Computed values

crystal  case  method  remark  result
H-Si(110) surface with each top Si atom singly terminated  etch step (*Si)(*SiH)2SiH + H2O(g) → (*SiH)2SiH(OH) + *SiH (H2O breaking the Si-Si back bond), A_cell = 1.25 nm²  transition-state theory on HSE06-D3(BJ)//r²SCAN+rVV10 with a CCSD(T) cluster correction  r2SCAN+rVV10 missed its lab check on barriers  log10 of the reaction rate per free site in s⁻¹ from the gas phase at 1 Torr and 25 °C -23.9; log10 of the reaction rate per free site in s⁻¹ from the gas phase at 1 Torr and 250 °C -12.6; log10 of the reaction rate per free site in s⁻¹ from the gas phase at 1 Torr and 600 °C -6.4; common logarithm of the rate coefficient in s⁻¹ for crossing the barrier from the adsorbed state at 25 °C -17.6
α-cristobalite SiO2(101) with 4.9 single silanols per nm²  etch step (*O)2SiF2 + COF2(g) → (*O)SiF3 + *OCOF (COF2 breaking the Si-O back bond; once the site has reacted with 1 HF), 1.63 nm² cell  transition-state theory on HSE06-D3(BJ)//r²SCAN+rVV10 with a CCSD(T) cluster correction  r2SCAN+rVV10 missed its lab check on barriers  log10 of the reaction rate per free site in s⁻¹ from the gas phase at 1 Torr and 25 °C -32.0; log10 of the reaction rate per free site in s⁻¹ from the gas phase at 1 Torr and 250 °C -18.2; log10 of the reaction rate per free site in s⁻¹ from the gas phase at 1 Torr and 600 °C -10.6; common logarithm of the rate coefficient in s⁻¹ for crossing the barrier from the adsorbed state at 25 °C -26.8; common logarithm of the rate coefficient in s⁻¹ for crossing the barrier from the adsorbed state at 250 °C -10.5; common logarithm of the rate coefficient in s⁻¹ for crossing the barrier from the adsorbed state at 600 °C -1.8